DFT results

formation of the IrOF⁺/F⁻ ion pair in electron collisions with free IrOF₂ molecules; B2GP-PLYP-D3(BJ)//ωB97X-D3(BJ) (remark: not checked against measurements; spin-contaminated); thermochemical threshold energy at 0 K 10.54 eV
hydrogen interstitial defect in amorphous In-Ga-Zn oxide of metal composition In:Ga:Zn = 1:3:6, 4 sites averaged, local shell In1Zn1; hybrid DFT (HSE06) (remark: a learned potential made the glass; probably too shallow; leaves out levels buried in the valence band); filled Kohn-Sham level of H relative to the conduction band minimum (charge -1) -2.25 eV
V_O plus 2 N replacing 2 neighboring O, near the a-HfO₂/a-InGaZn₄O₇ heterointerface, d_int = 0.2 Å (in a-HfO₂, from interface #1); hybrid DFT (HSE06) (remark: one site in one model; the defect moves or rebonds away from this site); net spin moment (charge state 0) 0.00 μB
anatase TiO₂, Ru interstitial defect (Ruᵢ); DFT (r2SCAN) (remark: the guest may have taken a host atom's site); Bader charge of the Ru atom (defect charge +5) 2.23 e; Bader charge of the Ru atom (defect charge +4) 1.96 e
amorphous TiN with one added Rh atom, seeded in the largest open-volume sites and relaxed, site-averaged; DFT (r2SCAN) (remark: a learned potential made the glass); Bader charge of Rh (at rest) -0.51 e; Bader volume of Rh (at rest) 17.6 Å³; magnetic moment of Rh (at rest) 0.0 μB; distance from Rh to its nearest atom (at rest) 2.03 Å
transition state of the gas-phase insertion Pt(CH3)3Cp + SiH2 → Pt(SiH2CH3)(CH3)2Cp, singlet pathway; ωB97X-D3(BJ); magnitude of the imaginary frequency 208 cm-1; total Hirshfeld charge on the first reactant's atoms 0.17 e
methylated a-SiO₂ representing SiOCH, with surface densities of 2.8 nm⁻² for Si-CH₃ and 1.4 nm⁻² for OH, reaction O-H* + BuCN → O-(BuCN·H)* (BuCN = pentanenitrile), 1.45 nm² surface unit cell; r²SCAN+rVV10 (remark: one patch of a glass that a learned potential made; the slab may have a lower form); Bader charge of the reacting O atom at the transition state -1.51 e; Bader charge of the reacting H atom at the transition state 0.57 e; Bader charge of the reacting C atom at the transition state 1.03 e; Bader charge of the reacting N atom at the transition state -1.35 e
amorphous InGaZnO₄ quenched at 270 K/ps, O atom (bonded to 2 In and 1 Zn; 2.92 Å from the defect) at interstitial H (charge +1; as a hydroxyl; nearest metals In at 2.7 Å, Zn at 2.8 Å, In at 2.8 Å, In at 3.1 Å and In at 3.1 Å); HSE06 on r²SCAN geometries (remark: such values missed their lab check; a learned potential made the glass; includes a lasting rearrangement of the glass); quadrupole coupling C_Q of ¹⁷O -5.41 MHz
bare Mo(110), H2 adsorbed on a full inhibitor layer of hexafluoroacetylacetone (enol) (bound by Hhfac → C5HO2F6* + ½ H2; 2.6 per nm²), 1.54 nm² cell; rev-vdW-DF2//r²SCAN+rVV10 (remark: r2SCAN+rVV10 missed its lab check on layers' densities and losses); molecular adsorption energy (negative if bound) -0.35 eV
near-interface N_O with added F in a-SiO₂/a-InGaZnO₄ (model 2), d_int = 6.4 Å (in a-InGaZnO₄, from interface #1); hybrid DFT (HSE06) (remark: one site in one model; includes a wider rearrangement of the stack; an unsure charge correction; not checked against measurements); binding energy (positive if bound) relative to a free F atom (charge +3 before and after) 3.55 eV; binding energy (positive if bound) relative to a free F atom (Fermi level at mid-gap of amorphous InGaZnO4) 2.50 eV
monoclinic (P21/c) Hf0.5Zr0.5O2, clamped to the polar phase's (001) plane at +3% biaxial strain, in its own lowest orientation, one quasi-random Hf16Zr16O64 cell; r²SCAN+rVV10; monoclinic angle 99.6 degrees; volume per cation site 35.25 Å³; mean in-plane stress (positive if tensile) 4.0 GPa
gas-phase dissociative ionization e⁻ + Sn(tBu)(NMe2)3 → Sn(tBu)(NMe2)2⁺ + NMe2 + 2 e⁻; r²SCAN-D4//ωB97X-D3(BJ) (remark: not checked against measurements); thermochemical threshold energy at 0 K 8.08 eV
Ca–Y pair (neutral atoms, isolated), lowest electronic state found, classical scattering, repulsive part of the potential, vs. center-of-mass energy; scalar-relativistic LDA (remark: not checked against measurements); momentum-transfer cross section (at 100 eV) 4.24 Å²; momentum-transfer cross section (at 300 eV) 2.52 Å²; momentum-transfer cross section (at 1000 eV) 1.27 Å²; momentum-transfer cross section (at 3000 eV) 0.610 Å²
the gas-phase reaction CdCl → Cd + Cl; ωB97M(2)//PBE0-D3(BJ); bond dissociation enthalpy at 298 K 188.7 kJ/mol
the Σ9 (11 11 -1)/(-1-11)[1-10] asymmetric tilt grain boundary in fcc Al; DFT (r2SCAN) (remark: this method missed its lab check); grain boundary energy 0.613 J/m²; excess volume per area 0.43 Å
gas-phase reaction CH3NHCH2CH2N(CH3)CH3 → CH3N(CH2)CH3 + CH3NHCH2; CCSD(T)//PBE0-D3(BJ) (remark: not checked against measurements); reaction enthalpy at 298 K 303.6 kJ/mol